hexagonal WC, Re_W, substitution level 1/18
functional: PBEsol
electronic density of states near the Fermi level (within about 0.4 eV): 0.136 states/eV per atom

Ti3WAl2 [P4/mmm]
functional: r²SCAN
electronic density of states near the Fermi level (within about 0.4 eV): 0.645 states/eV per atom

AgBS2 [C2/c], (001) slab, slab thickness = 9.2 Å
functional: PBEsol
surface energy: 0.40 J m⁻²

NiCo2Se4 [I4_1/amd], S_Se, substitution level 1/16
functional: PBEsol
substitution energy: -0.31 eV